Computed values

Fe₂Co₂Al (R-3m, #166); DFT (r2SCAN); lattice parameter along the a axis: 4.009 angstrom; lattice parameter c: 12.53 angstrom; mass per unit volume: 7.330 g/cc; average nearest-neighbor distance: 2.430 angstrom
zinc-blende SiGe (F-43m); DFT (r2SCAN); lattice parameter along the a axis: 5.545 angstrom; mass per unit volume: 3.923 g/cc; average nearest-neighbor distance: 2.401 angstrom; average distance between Si and its 4 nearest neighbours: 2.401 angstrom
W₂MoS₃Se₃ (Cm, #8); r²SCAN+D3(BJ); lattice parameter along the a axis: 16.79 angstrom; b: 3.238 angstrom; lattice parameter c: 6.658 angstrom; mass per unit volume: 7.641 g/cc; average nearest-neighbor distance: 2.440 angstrom; β (conventional cell): 106.9 °
MgO (Fm-3m); DFT (r2SCAN); lattice parameter along the a axis: 4.204 angstrom; mass per unit volume: 3.602 g/cc; average nearest-neighbor distance: 2.102 angstrom; shortest Mg–neighbor distance in the first coordination shell: 2.102 angstrom; longest center-to-vertex distance in the Mg coordination polyhedron: 2.102 angstrom [expt.: a = 4.216 Å, density 3.58 g/cm³ (Irtran 5)]
MgAlGaSnAs₄ (I-4, #82), at 4 gigapascals; hybrid DFT (HSE06); lattice parameter along the a axis: 5.743 angstrom; lattice parameter c: 11.54 angstrom; mass per unit volume: 4.706 g/cc; average nearest-neighbor distance: 2.463 angstrom; shortest Sn–neighbor distance in the first coordination shell: 2.566 angstrom; longest center-to-vertex distance in the Sn coordination polyhedron: 2.566 angstrom
ordered Hg₀.₇₅Zn₀.₂₅Se₀.₂₅Te₀.₇₅ (Pmm2, #25), +0.8% (001) biaxial strain; DFT (r2SCAN); lattice parameter along the a axis: 4.528 angstrom; b: 9.058 angstrom; lattice parameter c: 6.305 angstrom; mass per unit volume: 7.249 g/cc; average nearest-neighbor distance: 2.676 angstrom; shortest Zn–neighbor distance in the first coordination shell: 2.642 angstrom
Sc2InN3 (I4/mmm), at 5 GPa; DFT (r2SCAN); lattice parameter along the a axis: 3.198 angstrom; lattice parameter c: 13.64 angstrom; mass per unit volume: 5.875 g/cc; average nearest-neighbor distance: 2.221 angstrom; shortest N–neighbor distance in the first coordination shell: 2.202 angstrom; longest center-to-vertex distance in the N coordination polyhedron: 2.331 angstrom
MgPb₃Sn₂S₆ (C2/m, #12), at 4 gigapascals; hybrid DFT (HSE06); lattice parameter along the a axis: 17.68 angstrom; b: 4.012 angstrom; lattice parameter c: 8.103 angstrom; mass per unit volume: 6.463 g/cc; average nearest-neighbor distance: 2.710 angstrom; average of the 6 shortest interatomic distances from the S site: 2.854 angstrom